{"formula": "gaseous AlMe2Br", "case": "name: bromodimethylaluminium", "xc": "ωB97X-D3(BJ)", "ZPE [eV]": 1.977}
{"formula": "proton bound to O at the 180° domain wall on (11-20) in R3c LiNbO3", "case": "Y wall, defect charged +1, at (0.875, 0.25, 0.625) of the rhombohedral cell of the unpolarized parent, 82 Å² of wall for each defect", "xc": "HSE06 on r2SCAN+rVV10 geometries", "remark": "not checked against measurements; uncorrected for its images' field, which can attract the wall", "defect binding energy at the domain wall, where positive values favor binding [eV]": 0.027, "abs(ΔE) between the two domains [eV]": 0.001}
{"formula": "amorphous InGaZnO4", "case": "O atom (bonded to 2 Ga and 1 Zn; 3.70 Å from the defect) at interstitial H (charge +1; as a hydroxyl; nearest metals In at 2.4 Å, Zn at 2.5 Å, Zn at 2.6 Å, In at 2.6 Å and Ga at 2.7 Å)", "xc": "r2SCAN meta-GGA", "remark": "such values missed their lab check; a learned potential made the glass", "nuclear quadrupole coupling constant C_Q of ¹⁷O [MHz]": 4.11, "asymmetry parameter of the nuclear quadrupole interaction": 0.51}
{"formula": "diamond cubic Si", "sg": "Fd-3m, No. 227", "case": "N_i–Ge_Si, charge +1, atom: Si with 1 N at 1.78 Å, 2 Si at 2.33 Å and 1 Ge at 2.53 Å, 1.8 Å from the defect", "xc": "HSE06 ΔSCF on r2SCAN geometries", "remark": "such values missed their lab check; one k-point can split like atoms by about 0.3 eV; the frozen core may make Si's shifts 10 to 20% too large", "Si 2p BE shift vs. pristine crystal [eV]": 1.19}